Calculated properties

crystal & symmetry & system & theory & remark & result \\
\hline
t-phase HfO2 (space group P42/nmc) with 6.25 cation% Si & - & on a (111) polar-phase template at -2% epitaxial strain, in its own energetically favored orientation, one Hf30Si2O64 quasirandom configuration & DFT-PBEsol & the same calculation in r2SCAN+rVV10 missed its lab check; the tetragonal cell is distorted, and is tetragonal only on average & orientationally averaged static dielectric constant, clamped cell 26.2; clamped static out-of-plane κ for a fourfold axis about 55° to the film normal 22.5; smallest principal component of the clamped static dielectric tensor 18.9; second-largest principal static permittivity at constant strain 23.2; highest principal static k value at fixed strain 36.6 \\
α-quartz SiO2 & P3_221 & Nb atom occupying a Si lattice site (Nb_Si), M_tot = 2 μ_B at q = -1, M_tot = 1 μ_B at q = -2 & DD-r²SCAN & - & mass-weighted displacement ΔQ between charge states -1 and -2 11.06 amu^½ Å; maximum atomic displacement between charge states -1 and -2 1.45 Å \\
wurtzite ZnO with La on 4.17% of the cation sites and compensating vacancies on 2.08% of the cation sites & - & stress-free, one quasi-random Zn45La2O48 cell, single domain & r²SCAN+rVV10 & not checked against measurements & stiffness matrix element C11 178 GPa; stiffness matrix element C12 110 GPa; stiffness matrix element C13 96 GPa; stiffness matrix element C33 193 GPa; stiffness matrix element C44 33 GPa \\
BN & F-43m & Ta atom occupying a B lattice site (Ta_B), defect conc. 1E20/cm³, zero charge, 2 unpaired e⁻ & HSE06 (partly with r²SCAN force constants) + T-matrix and Boltzmann transport & the same calculation in r2SCAN missed its lab check; leaves out scattering by the defect's spin or reorientation; the force constants are rough & average rate of phonon scattering by defects at 3 THz 61 ns⁻¹; average rate of phonon scattering by defects at 4 THz 19 ns⁻¹; average rate of phonon scattering by defects at 6 THz 22 ns⁻¹; average rate of phonon scattering by defects at 8 THz 39 ns⁻¹; average rate of phonon scattering by defects at 12 THz 100 ns⁻¹; average rate of phonon scattering by defects at 16 THz 130 ns⁻¹ \\
AlN(10-10), with one NH2 on each top Al and one H on each top N & - & band of the antisymmetric N-H stretch of weakly hydrogen-bonded NH2 bonded to Al (4 modes per cell) at the reacting site before the step N-H* + Hf(NMe2)4 → N-Hf(NMe2)3* + HNMe2, 0.9 nm² cell & DFT-PBEsol & not checked against measurements & IR band intensity per simulation cell (electric field along the surface normal) 3.1 km/mol \\
cleavage of chlorine from surface-bound AlClF2, with AlF2 and Cl both staying adsorbed, on Al3Ti(110) terminated by aluminum & - & - & rev-vdW-DF2 & this method puts whole depositions too far uphill & energy change of the surface reaction, each species adsorbed on its own 0.41 eV \\
gaseous EtCHO & - & name: propanal & ωB97M-V without VV10//ωB97X-D3(BJ) & - & dipole moment 2.76 D; α_iso (static, electronic) 6.23 Å3 \\
MgO & Fm-3m & C on O's site, charge -1, spin 1/2, about D3d symmetry, nucleus: Mg with 5 O at 2.10 to 2.17 Å and 1 C at 2.11 Å, 2.11 Å from the atom with the most spin, mean of 6 alike & r²SCAN on HSE06 geometries & - & ²⁵Mg quadrupolar coupling constant CQ -11.5 MHz; spin density integrated over the atom's Voronoi cell 0.026 electrons \\
the aqueous equilibrium [Ru(NH3)4(H2O)2]²⁺ + NH3 ⇌ [Ru(NH3)5(H2O)]²⁺ + H2O & - & - & ωB97M-V/C-PCM//B3LYP-D4 with no outer waters & the same calculation in ωB97M-V/SMD missed its lab check & base-10 logarithm of the binding constant K at 25 °C 6.0 \\
glassy Y2O3 & - & one H2O molecule & PBE0-D3(BJ) on r²SCAN+rVV10 geometries & not checked against measurements; a learned potential made the glass; for the intact gas, which may also react with the glass & incorporation energy at the lowest-energy site (relative to the isolated gas species, negative if bound, median of 5 supercells) -1.04 eV \\
cubic Al3Zr & - & - & PBEsol + Boltzmann transport with electron-phonon scattering & the same calculation in r2SCAN missed its lab check & intrinsic (phonon-limited) resistivity ρ at 295 K 9.13 micro-ohm cm; λ_mfp at 295 K, from ρλ/ρe-ph 10.4 nm \\
OH-terminated amorphous Al2O3 (7.2 OH nm⁻²) & - & reaction PCl3 → PCl2* + Cl*, 1.11 nm² periodic slab model & rev-vdW-DF2//r²SCAN+rVV10 & r2SCAN+rVV10 missed its lab check on barriers; a lower path may exist; includes a surface proton's move; one patch of a glass that a learned potential made; the slab has a lower form & activation energy Ea referenced to the adsorbed state 0.95 eV \\
bare Mo(110) versus amorphous Si3N4 with 4.3 NH2 and 4.3 NH per nm² & - & initial uptake of MoO2Br2 after the inhibitor acetylacetone (enol) (100 Pa; a full layer wherever it stays), precursor at 10 Pa & transition-state theory on r²SCAN+rVV10 (no better than guessing on published processes) & this method missed its lab check on sticking probabilities; first steps on ideal surfaces, not a film's selectivity; one patch of a glass that a learned potential made; the limits are for a further step that takes 1 s or no time; the slab has a lower form; this approach missed its lab check on selectivity; uptake on Mo(110) is rough & lower limit of log10 r_uptake(Mo(110)) − log10 r_uptake(Si3N4) at 400 °C -5.8; lower limit of log10 r_uptake(Mo(110)) − log10 r_uptake(Si3N4) at 550 °C 4.9; upper estimate of log10 of the uptake rate on Mo(110) relative to Si3N4 at 400 °C -3.0; upper estimate of log10 of the uptake rate on Mo(110) relative to Si3N4 at 550 °C 9.6 \\
O vacancy with added F near the amorphous HfO2/amorphous InGaZn4O7 interface & - & a-HfO2 side of interface 1, d = 1.0 Å & DFT-HSE06 & one site in one model; the defect moves or rebonds away from this site; a lower structure may be missing; not checked against measurements & binding energy relative to interstitial F 4.1 Å into amorphous HfO2, bound positive, Fermi level at the amorphous InGaZn4O7 valence band edge -2.72 eV; binding energy (positive if bound) relative to interstitial F 4.1 Å into the amorphous HfO2, Fermi level at mid-gap of amorphous InGaZn4O7 -0.25 eV; E_bind (> 0 if bound) relative to interstitial F 4.1 Å into amorphous HfO2, EF at CBM (a-InGaZn4O7) 0.27 eV \\
the reaction MoH2(cyclo[CCHCHCHCH])(Cp)* → MoH2(Cp)* + cyclo[CCHCHCHCH]* on Mo(110) & - & - & RPBE//rev-vdW-DF2 & this method puts whole depositions too far uphill & energy change of the surface reaction, each species adsorbed on its own -0.04 eV \\
4H-SiC & P6_3mc & complex of a Si vacancy and a C-on-Si antisite (V_Si–C_Si), 4H polytype, charge -2, spin 1, on the hexagonal site of Si and the quasi-cubic site of Si, about C1 symmetry, nucleus: Si with 4 C at 1.82 to 1.91 Å, 3.78 Å from the atom with the most spin & PBEsol on HSE06 geometries & the isotropic part lacks core polarization & isotropic HFCC of ²⁹Si 10.3 MHz; axial component b of the ²⁹Si hyperfine tensor (A∥ = a + 2b) 0.19 MHz \\